BaAl2Si2 in Pnma / PBEsol / mean linear thermal expansion at 300 K in the full quasi-harmonic approximation by PBEsol: 11.0 10⁻⁶/K / share of the other modes' expansion at 300 K that stiffening modes cancel, by PBEsol: 0.0 %
W$_{2}$Mo in P$\bar{3}$m1 / PBEsol, fully quasi-harmonic / mean linear thermal expansion at 300 K in the full quasi-harmonic approximation by PBEsol: 4.7 10⁻⁶/K
Yb$_{2}$Tl in Pnma / PBEsol / mean linear thermal expansion at 300 K in the full quasi-harmonic approximation by PBEsol: 20.5 10⁻⁶/K / share of the other modes' expansion at 300 K that stiffening modes cancel, by PBEsol: 0.0 % / adiabatic warming under pressure at 300 K by PBEsol: 10.8 K/GPa
SrTiN$_{2}$ in P4/nmm / PBEsol, fully quasi-harmonic / mean linear thermal expansion at 300 K in the full quasi-harmonic approximation by PBEsol: 8.2 10⁻⁶/K
Lu$_{4}$NiGa$_{12}$ in Im$\bar{3}$m / PBEsol / mean linear thermal expansion at 300 K in the full quasi-harmonic approximation by PBEsol: 17.4 10⁻⁶/K / share of the other modes' expansion at 300 K that stiffening modes cancel, by PBEsol: 0.0 %
DyScCuAg$_{3}$ in P4mm / PBEsol / mean linear thermal expansion at 300 K in the full quasi-harmonic approximation by PBEsol: 15.4 10⁻⁶/K / share of the other modes' expansion at 300 K that stiffening modes cancel, by PBEsol: 0.0 % / mismatch with 21 × 10⁻⁶/K of the mean linear thermal expansion at 300 K by PBEsol: 6.9 10⁻⁶/K
YbAg$_{3}$ in Pmmn / PBEsol / mean linear thermal expansion at 300 K in the full quasi-harmonic approximation by PBEsol: 29.1 10⁻⁶/K / share of the other modes' expansion at 300 K that stiffening modes cancel, by PBEsol: 0.0 %
Th$_{3}$Bi$_{4}$ in I$\bar{4}$3d / PBEsol / mean linear thermal expansion at 300 K in the full quasi-harmonic approximation by PBEsol: 10.6 10⁻⁶/K / share of the positive part of the expansion at 300 K that modes with a negative Grüneisen parameter cancel, by PBEsol: 0.0 %
TmHg$_{2}$Zn in Fm$\bar{3}$m / PBEsol / mean linear thermal expansion at 300 K in the full quasi-harmonic approximation by PBEsol: 24.6 10⁻⁶/K / share of the other modes' expansion at 300 K that stiffening modes cancel, by PBEsol: 0.0 %
LaI in P63/mmc / PBEsol, fully quasi-harmonic / mean linear thermal expansion at 300 K in the full quasi-harmonic approximation by PBEsol: 16.7 10⁻⁶/K
La$_{4}$Pt$_{3}$ in I$\bar{4}$3d / PBEsol / mean linear thermal expansion at 300 K in the full quasi-harmonic approximation by PBEsol: 13.5 10⁻⁶/K / share of the positive part of the expansion at 300 K that modes with a negative Grüneisen parameter cancel, by PBEsol: 0.0 %
Na$_{3}$TmHg$_{2}$Pb$_{2}$ in Pn$\bar{3}$m / PBEsol / mean linear thermal expansion at 300 K in the full quasi-harmonic approximation by PBEsol: 29.0 10⁻⁶/K / share of the positive part of the expansion at 300 K that modes with a negative Grüneisen parameter cancel, by PBEsol: 0.0 % / adiabatic warming under pressure at 300 K by PBEsol: 13.3 K/GPa